First-principles data

crystal, system, functional, result
an isolated pair of neutral Xe and La atoms, lowest electronic state found, scalar-relativistic r²SCAN, ΔE from the lowest to the next-lowest electronic configuration found at R = 2.8 Å 0.03 eV; ΔE from the lowest to the next-lowest electronic configuration found at R = 3.25 Å 0.02 eV; ΔE from the lowest to the next-lowest electronic configuration found at R = 3.5 Å 0.03 eV; ΔE from the lowest to the next-lowest electronic configuration found at R = 3.75 Å 0.03 eV
free pair of neutral nitrogen and krypton atoms, energetically most favorable electronic state identified, scalar-relativistic r²SCAN, ΔE from the lowest to the next-lowest electronic configuration found at R = 2 Å 0.54 eV